compound  symmetry  system  functional  result
orthorhombic AlAgTeSe  I212121  neutral missing Ag atom  r²SCAN+rVV10  change in net spin moment caused by a single vacancy 0.00 Bohr magnetons
Ru15PtB24  P3m1  -  r2SCAN meta-GGA  magnetization M 0.00 Bohr magnetons per atom